r2SCAN meta-GGA run on HgAuTeF in P21/m, (101) surface finished: γ_surf = 0.17 J m⁻²
r2SCAN+rVV10 run on MgCdTeSe(01-18) slab in #160 finished: γ_surf = 0.43 J m⁻²
r2SCAN meta-GGA run on ordered ZnSe0.8S0.2(312) slab in #82 finished: γ_surf = 0.45 J m⁻²
r2SCAN meta-GGA run on SrCaYBiO6(11-2) slab in #2 finished: γ_surf = 1.23 J m⁻²
r2SCAN meta-GGA run on Hf6Os7Al16(210) slab in #225 finished: γ_surf = 2.14 J m⁻²
r2SCAN meta-GGA run on MgAg2Sn(331) slab in #225 finished: γ_surf = 0.52 J m⁻²
r2SCAN meta-GGA run on Nb2Ni3Se8(120) slab in #55, spin-unpolarized (remark: may be polar) finished: γ_surf = 0.26 J m⁻²
r2SCAN+rVV10 run on YZnGe(10-13) slab in #194 finished: γ_surf = 1.51 J m⁻²
r2SCAN+rVV10 run on ZnScGaO4(001) slab in #95 finished: γ_surf = 1.48 J m⁻²
r2SCAN meta-GGA run on CdAl4As4S(11-4) slab in #8 finished: γ_surf = 0.68 J m⁻²
r2SCAN meta-GGA run on Pd5B3(112) slab in #140 finished: γ_surf = 1.07 J m⁻²
r2SCAN meta-GGA run on W2Mo3Si3(010) slab in #72 finished: γ_surf = 2.48 J m⁻²
r2SCAN meta-GGA run on Sc3GaS in Pnma, (103) surface finished: γ_surf = 1.26 J m⁻²
r2SCAN meta-GGA run on Mg3IrO6(21-31) slab in #148 (remark: may be polar) finished: γ_surf = 1.39 J m⁻²
r2SCAN+rVV10 run on K2SeS2 in Cmc21, (110) surface finished: γ_surf = 0.32 J m⁻²
r2SCAN+rVV10 run on Li2TaN2F(001) slab in #59 finished: γ_surf = 0.75 J m⁻²